polar orthorhombic (Pca21) ZrO2 with Al on 12.5% of the cation sites and F on 6.25% of the anion sites, stress-free, one quasi-random Zr28Al4O60F4 cell, lowest unconstrained path found for polarization reversal in 32 formula units
functional: r²SCAN+rVV10
remark: the polar phase is strongly distorted; a more distorted form of the stress-free polar phase is lower
volume per cation site (at the transition state): 33.84 Å³
computed band gap (at the transition state): 4.45 eV

gas-phase dissociation AlMe2(NiPr2)⁺ → AlMe(NiPr2)⁺ + CH3
functional: ωB97M-V//ωB97X-D3(BJ)
remark: not checked against measurements
dissociation energy at 0 K: 1.80 eV

interstitial carbon near the interfaces of SiO2 on the polar basal faces of 4H-SiC, 0.5 Å into the 4H-SiC from interface 1, the Si face, (0001), of 4H-SiC against SiO2, bonded to 2 C + 1 Si at charge +2, bonded to 1 C + 3 Si at charge -2
functional: TASK
remark: one site in one model; shallow levels aren't counted; a lower state of another sort isn't counted
stable charge with the Fermi level at the VBM of 4H-SiC: 2 e
stable charge with the Fermi level at the CBM of 4H-SiC: -1 e

4H-SiC, silicon divacancy, on the hexagonal site of Si and the hexagonal site of Si, net spin 6 μB at charge -2 and 5 μB at charge -3, in a metastable form at charge -2
functional: HISS
remark: the same atoms are lower as another defect; the spin is unsure; the pair isn't bound at some charges; from an extrapolated curve; such barriers missed their lab check, and real ones can be far lower
classical capture barrier from the configuration-coordinate curves (electron capture at charge -2): 0.85 eV

gaseous Hf(MeCp)Me, name: methyl(methylcyclopentadienyl)hafnium
functional: ωB97M-V//ωB97X-D3(BJ)
remark: spin-contaminated
Hf 5d share of the orbital emptied by vertical ionization: 52 %
Hf 6s share of the orbital emptied by vertical ionization: 42 %
root-mean-square radius of the orbital emptied by vertical ionization: 1.8 Å

cation-codoped polar orthorhombic HfO2 containing Gd (6.25% of cation sites) and Ta (6.25% of cation sites), stress-free, one quasi-random Hf28Gd2Ta2O64 cell
functional: r²SCAN+rVV10
effective coordination number of O: 3.4
mean bond length of O: 2.129 Å

Al2O3, recoiling O atom, corundum structure, bonded to 4 Al, 190-atom cell at 0 K, kicked about 3° off [0001], 49° from pointing at a bonded neighbour, on a line that passes 0.3 Å from the O atom 4.3 Å ahead, one trajectory after a recoil of 35.7 eV
functional: RPBE on r²SCAN geometries
remark: not checked against measurements
energy stored in the relaxed damage: 10.92 eV

OH-terminated amorphous SiO2 (4.1 OH nm⁻²), full inhibitor layer of imidazole (bound by imidazole → imidazole*), 1.45 nm² cell, 4.8 molecules per nm²
functional: transition-state theory on ωB97M-V//r²SCAN+rVV10
remark: r2SCAN+rVV10 missed its lab check on layers' densities and losses; one patch of a glass that a learned potential made; the slab has a lower form; this layer may not form
log10 of the rate constant of molecular desorption in s⁻¹ (150 °C): 7.8
log10 of the rate constant of molecular desorption in s⁻¹ (250 °C): 9.6
log10 of the rate constant of molecular desorption in s⁻¹ (350 °C): 10.7
log10 of the rate constant of molecular desorption in s⁻¹ (450 °C): 11.6

gaseous WCl(NH2), name: amidochlorotungsten
functional: B2GP-PLYP-D3(BJ)//ωB97X-D3(BJ)
remark: the singlet is spin-contaminated, so the true gap may differ much; a ground state's spin is unsure
electronic energy of the singlet relative to the quintet: 0.48 eV

bare monoclinic ZrO2(-111), surface O atom (bonded to 2 Zr, and to Si of the adsorbate; 0.2 Å above the adsorbate-free surface's top heavy atom) beside reacted SiCl4 (split into Cl3Si (on O and Zr) and Cl (on Zr)), coverage 0.75 per nm²
functional: r²SCAN ΔSCF on r²SCAN+rVV10 geometries
remark: its lab check passed, but had no case like this; other products may be lower
core-level O 1s binding energy (from the vacuum level of the adsorbate-free surface, calibrated to one measured line): 536.71 eV
core-level O 1s binding-energy shift (relative to the substrate's own line): 1.56 eV
initial-state part of the O 1s shift (relative to the substrate's own line): 0.74 eV
final-state (screening) part of the O 1s shift (relative to the substrate's own line): 0.82 eV

interstitially incorporated Y in amorphous Si4O5N2, charge +1, Fermi level at mid-gap, mean over cells' lowest sites
functional: PBEsol on r²SCAN geometries
remark: not checked against measurements; a learned potential made the glass
solution energy (against bulk Y): -1.99 eV
solution energy (against a free Y atom): -6.60 eV

interstitial H near the a-HfO2/a-Al2O3 interface, 0.3 Å into the amorphous Al2O3 from interface 2, bonded to 1 O at charge +1, bonded to 2 Hf at charge -1, Fermi level at the VBM of amorphous HfO2, against H2 molecules
functional: HISS
remark: one site in one model; not converged with the cell's size; not checked against measurements
formation energy (charge -1): 4.26 eV

charge-compensated Y/Ti co-doped polar orthorhombic HfO2 (Pca2_1) with Y on 6.25% and Ti on 3.12% of cation sites and vacancies on 1.56% of O sites, stress-free, one quasi-random Hf29Y2TiO63 cell, single domain, axis 1 the long one and 3 along the polarization as counted from fluorite
functional: r²SCAN+rVV10
clamped-ion piezoelectric constant e33: 0.57 C/m²
internal-strain part of the piezoelectric constant e33: -1.78 C/m²
clamped-ion elastic constant C33: 447 GPa

SiMe2(NMe2)2 adsorbed on bare TiN(100), coverage 0.86 per nm², intact
functional: r²SCAN+rVV10
deformation energy of the surface: 0.16 eV
deformation energy of the adsorbate: 0.66 eV
interaction energy of the deformed adsorbate and surface: -2.24 eV
nonlocal dispersion term of the adsorption energy: -0.85 eV

adlayer of Cp on Si-terminated CoSi2(111), 1.12 nm² cell
functional: rev-vdW-DF2
remark: not checked against measurements; lies above a mixture of thinner and denser layers in rev-vdW-DF2; the thin slab's top layer has slid
mean formation energy per adsorbate (4.5 per nm², against CH4(g) and H2(g)): 5.93 eV

reaction Mo((CH3)3CN)* + O* → Mo(CH3C(CH2)(CH3)N)* + OH* on Mo(111)
functional: RPBE//rev-vdW-DF2
activation barrier from the separately adsorbed reactants: 1.07 eV